First-principles data

formula; symmetry; case; method; calculated direct band gap [eV]; expt.
YScInN3; P3m1; -3% uniaxial strain along [0001], other dimensions held; HSE06 hybrid DFT; 3.181; -
B1 sodium bromide; -; -; GW (G0W0@PBE); 6.550; band gap = 7.5 eV (NaCl structure)
BGa4InN6; P3m1, #156; -; DFT (PBE); 0.850; -
tetragonal lead titanate; P4mm, #99; -; GW (G0W0@PBE); 3.779; -